DFT results

r2SCAN gives Ca₃MgTcO₆ in R-3c a largest site-resolved magnetic moment of 1.62 Bohr magnetons, a μ_0M_s of 0.00 T and a FM stabilisation energy against the most favourable competing order of -34 meV per magnetic atom. r2SCAN predicts that Fe₂AlSn in Pmn2₁ has an E_f of 0.11 eV atom⁻¹.